DFT results

HSE06@PBE run on GaAlIn₂As₂P₂ in Pmm2, superlattice, 2/2 stacking finished: calculated band-gap energy = 1.42 eV
B3LYP run on CuAu-ordered In₀.₅Ga₀.₅Sb finished: calculated band-gap energy = 0.00 eV [experiment: In0.5Ga0.5Sb (alloy, F-43m): band gap = 0.34 eV]